Simulation summary

## Sr5Cu2O8 (strontium copper oxide) (I4/mmm), (100) facet
DFT-r2SCAN results
remark: on (100), next to O and Sr
Ea(H2* dissociation, r2SCAN): 0.16 eV
H2 dissociation TS energy (r2SCAN): -0.04 eV
E_ads(dissociated H2, adjacent fragments, r2SCAN): -2.01 eV

## La-Pd-Sn compound LaPdSn2 (Cmcm), (131) facet
DFT-r2SCAN results
remark: on (131), next to La and Sn
Ea(H2* dissociation, r2SCAN): 0.53 eV
r2SCAN activation energy for H2 dissociation from the gas phase: 0.391 eV
E_ads(dissociated H2, adjacent fragments, r2SCAN): 0.00 eV
H2 dissociation TS energy (r2SCAN): 0.39 eV

## Sr-Mg-Ag compound SrMg9Ag3 (C2/m), (021) facet
DFT-r2SCAN results
remark: on the SrMg4 side of (021), next to Mg and Sr
Ea(H2* dissociation, r2SCAN): 0.33 eV
r2SCAN activation energy for H2 dissociation from the gas phase: 0.269 eV
E_ads(dissociated H2, adjacent fragments, r2SCAN): -1.10 eV
H2 dissociation TS energy (r2SCAN): 0.27 eV

## ZrS2 (Fd-3m), (100) surface
DFT-r2SCAN results
remark: on (100), nearest to S and Zr
Ea(H2* dissociation, r2SCAN): 0.98 eV
r2SCAN activation energy for H2 dissociation from the gas phase: 0.804 eV
E_ads(dissociated H2, adjacent fragments, r2SCAN): 0.72 eV
H2 dissociation TS energy (r2SCAN): 0.80 eV

## Sc7Co2Te2 (scandium cobalt telluride) (Imm2), (011) facet
DFT-r2SCAN results
remark: on the second side of (011), next to Sc
Ea(H2* dissociation, r2SCAN): 0.10 eV
r2SCAN activation energy for H2 dissociation from the gas phase: 0.001 eV
H2 dissociation TS energy (r2SCAN): 0.00 eV

## Mg2ZnTe3 (magnesium zinc telluride) (Cc), (010) facet
DFT-r2SCAN results
remark: on (010), next to Te and Zn
Ea(H2* dissociation, r2SCAN): 1.40 eV
r2SCAN activation energy for H2 dissociation from the gas phase: 1.295 eV
E_ads(dissociated H2, adjacent fragments, r2SCAN): 1.17 eV
H2 dissociation TS energy (r2SCAN): 1.29 eV

## Sr-Ag-In compound SrAg4In8 (I4/mmm), (100) facet
DFT-r2SCAN results
remark: on the SrIn4 side of (100), next to In and Sr
Ea(H2* dissociation, r2SCAN): 1.05 eV
r2SCAN activation energy for H2 dissociation from the gas phase: 0.943 eV
E_ads(dissociated H2, adjacent fragments, r2SCAN): 0.78 eV
H2 dissociation TS energy (r2SCAN): 0.94 eV

## (110)-oriented chalcopyrite magnesium silicon phosphide surface
DFT-r2SCAN results
remark: on (110), next to Mg and P
Ea(H2* dissociation, r2SCAN): 0.67 eV
r2SCAN activation energy for H2 dissociation from the gas phase: 0.525 eV
E_ads(dissociated H2, adjacent fragments, r2SCAN): 0.52 eV
H2 dissociation TS energy (r2SCAN): 0.53 eV

## La2PS (R-3m), (10-14) surface
DFT-r2SCAN results
remark: on (10−14), next to La and P
Ea(H2* dissociation, r2SCAN): 1.29 eV
r2SCAN activation energy for H2 dissociation from the gas phase: 1.166 eV
H2 dissociation TS energy (r2SCAN): 1.17 eV

## (021)-oriented ZrSi2-type hafnium digermanide surface
DFT-r2SCAN results
remark: on (021), next to Ge and Hf
Ea(H2* dissociation, r2SCAN): 0.42 eV
r2SCAN activation energy for H2 dissociation from the gas phase: 0.322 eV
E_ads(dissociated H2, adjacent fragments, r2SCAN): -0.12 eV
H2 dissociation TS energy (r2SCAN): 0.32 eV

## La4Te3S (R-3m), (01-18) surface
DFT-r2SCAN results
remark: on (01−18), next to La
Ea(H2* dissociation, r2SCAN): 0.52 eV
r2SCAN activation energy for H2 dissociation from the gas phase: 0.394 eV
E_ads(dissociated H2, adjacent fragments, r2SCAN): -0.49 eV
H2 dissociation TS energy (r2SCAN): 0.39 eV

## (100)-oriented ZnBeSi2N4 surface (I-4)
DFT-r2SCAN results
remark: on (100), nearest to Si and Zn
Ea(H2* dissociation, r2SCAN): 0.60 eV
r2SCAN activation energy for H2 dissociation from the gas phase: 0.46 eV
H2 dissociation TS energy (r2SCAN): 0.46 eV

## (10-10)-oriented hexagonal lithium zinc antimonide surface
DFT-r2SCAN results
remark: on (10−10), next to Sb and Zn
Ea(H2* dissociation, r2SCAN): 1.14 eV
r2SCAN activation energy for H2 dissociation from the gas phase: 1.075 eV
E_ads(dissociated H2, adjacent fragments, r2SCAN): 0.71 eV
H2 dissociation TS energy (r2SCAN): 1.08 eV

## La-Bi compound La4Bi3 (I-43d), (100) facet
DFT-r2SCAN results
remark: on the Bi side of (100), next to La
Ea(H2* dissociation, r2SCAN): 0.02 eV
H2 dissociation TS energy (r2SCAN): -0.14 eV
E_ads(dissociated H2, adjacent fragments, r2SCAN): -1.23 eV

## (110)-oriented zinc pyroarsenate surface (C2/m)
DFT-r2SCAN results
remark: on (110), next to O and Zn
Ea(H2* dissociation, r2SCAN): 0.85 eV
r2SCAN activation energy for H2 dissociation from the gas phase: 0.729 eV
E_ads(dissociated H2, adjacent fragments, r2SCAN): 0.54 eV
H2 dissociation TS energy (r2SCAN): 0.73 eV

## (102)-oriented ZrCuSiAs-type LaZnAsO surface
DFT-r2SCAN results
remark: on (102), next to La and O
Ea(H2* dissociation, r2SCAN): 0.74 eV
r2SCAN activation energy for H2 dissociation from the gas phase: 0.643 eV
H2 dissociation TS energy (r2SCAN): 0.64 eV

## Sc3As2 (scandium arsenide) (Pnma), (013) facet
DFT-r2SCAN results
remark: on (013), next to Sc
Ea(H2* dissociation, r2SCAN): 0.20 eV
E_ads(dissociated H2, adjacent fragments, r2SCAN): -2.33 eV
H2 dissociation TS energy (r2SCAN): -0.07 eV

## Mg2HgCdSe4 (magnesium mercury cadmium selenide) (I-42m), (102) facet
DFT-r2SCAN results
remark: on (102), next to Cd and Se
Ea(H2* dissociation, r2SCAN): 1.48 eV
r2SCAN activation energy for H2 dissociation from the gas phase: 1.36 eV
E_ads(dissociated H2, adjacent fragments, r2SCAN): 1.01 eV
H2 dissociation TS energy (r2SCAN): 1.36 eV

## Mg-Zr-Cd compound Mg3ZrCd4 (P4/mmm), (112) facet
DFT-r2SCAN results
remark: on (112), next to Zr
Ea(H2* dissociation, r2SCAN): 0.16 eV
H2 dissociation TS energy (r2SCAN): -0.39 eV

## Y3MgO (yttrium magnesium oxide) (Pm-3m), (100) facet
DFT-r2SCAN results
remark: on the Y2O side of (100), nearest to Y
Ea(H2* dissociation, r2SCAN): 0.25 eV
E_ads(dissociated H2, adjacent fragments, r2SCAN): -2.25 eV
H2 dissociation TS energy (r2SCAN): -0.06 eV

## (011)-oriented rhodium germanide surface (Pnma)
DFT-r2SCAN results
remark: on (011), next to Rh
Ea(H2* dissociation, r2SCAN): 0.12 eV
E_ads(dissociated H2, adjacent fragments, r2SCAN): -0.10 eV
H2 dissociation TS energy (r2SCAN): -0.02 eV

## (111)-oriented A15 Ta3Au surface
DFT-r2SCAN results
remark: on (111), nearest to Au and Ta
Ea(H2* dissociation, r2SCAN): 0.25 eV
H2 dissociation TS energy (r2SCAN): -0.28 eV

## Ti3MoB4 (titanium molybdenum boride) (Pm), (012) facet
DFT-r2SCAN results
remark: on the TiMoB2 side of (012), next to Mo
Ea(H2* dissociation, r2SCAN): 0.09 eV
H2 dissociation TS energy (r2SCAN): -0.52 eV

## La2CuO4 (Cmce), (010) surface
DFT-r2SCAN results
remark: on (010), next to La and O
Ea(H2* dissociation, r2SCAN): 0.12 eV
H2 dissociation TS energy (r2SCAN): -0.05 eV
E_ads(dissociated H2, adjacent fragments, r2SCAN): -0.33 eV

## Ca2ZrO4 (calcium zirconium oxide) (P4122), (110) facet
DFT-r2SCAN results
remark: on (110), next to Ca and O
Ea(H2* dissociation, r2SCAN): 0.26 eV
r2SCAN activation energy for H2 dissociation from the gas phase: 0.129 eV
E_ads(dissociated H2, adjacent fragments, r2SCAN): 0.04 eV
H2 dissociation TS energy (r2SCAN): 0.13 eV

## Zr4AlN2 (zirconium aluminum nitride) (Cmcm), (130) facet
DFT-r2SCAN results
remark: on (130), next to Zr
Ea(H2* dissociation, r2SCAN): 0.03 eV
H2 dissociation TS energy (r2SCAN): -0.42 eV

## (100)-oriented zircon-type lanthanum vanadate surface
DFT-r2SCAN results
remark: on (100), nearest to La and O
Ea(H2* dissociation, r2SCAN): 1.76 eV
r2SCAN activation energy for H2 dissociation from the gas phase: 1.654 eV
E_ads(dissociated H2, adjacent fragments, r2SCAN): 1.39 eV
H2 dissociation TS energy (r2SCAN): 1.65 eV

## Sc20O19 (I4/m), (120) surface
DFT-r2SCAN results
remark: on (120), next to Sc
Ea(H2* dissociation, r2SCAN): 0.14 eV
E_ads(dissociated H2, adjacent fragments, r2SCAN): -1.30 eV
H2 dissociation TS energy (r2SCAN): -0.08 eV

## ScMg2Ni (I4/mmm), (001) surface
DFT-r2SCAN results
remark: on the ScMg side of (001), next to Sc
Ea(H2* dissociation, r2SCAN): 0.28 eV
r2SCAN activation energy for H2 dissociation from the gas phase: 0.159 eV
H2 dissociation TS energy (r2SCAN): 0.16 eV

## Mn2Co21B6 (Fm-3m), (111) surface
DFT-r2SCAN results
remark: on the MnB3 side of (111), next to Co
Ea(H2* dissociation, r2SCAN): 0.02 eV
H2 dissociation TS energy (r2SCAN): -0.05 eV

## K2Cr4O13 (Pc), (010) surface
DFT-r2SCAN results
remark: on (010), next to K and O
Ea(H2* dissociation, r2SCAN): 1.52 eV
r2SCAN activation energy for H2 dissociation from the gas phase: 1.465 eV
H2 dissociation TS energy (r2SCAN): 1.46 eV

## (11-20)-oriented Zn5Se4S surface (R3m)
DFT-r2SCAN results
remark: on (11−20), next to S and Zn
Ea(H2* dissociation, r2SCAN): 1.14 eV
r2SCAN activation energy for H2 dissociation from the gas phase: 1.08 eV
E_ads(dissociated H2, adjacent fragments, r2SCAN): 0.82 eV
H2 dissociation TS energy (r2SCAN): 1.08 eV